Computed values

We ran HSE03 on PtRh2Cd (Cmmm) (on the lattice of PtRh2Zn) and found that its density of states within about 0.2 eV of the Fermi energy is 0.613 states/eV per atom and its average Fermi velocity is 5.864 10⁵ m/s. We ran HSE06 on orthorhombic ordered Sn0.2Ge0.6Si0.2 (Imm2, #44) and found that its volume is 24.5 A^3/atom. We ran PBEsol+D3 on CdMgZnTe3 (Cc) and found that its volume is 31.4 A^3/atom. We ran HSE06 on orthorhombic AsIn4NSb2 (Pmm2, #25) and found that its calculated band gap Eg is 0.00 eV.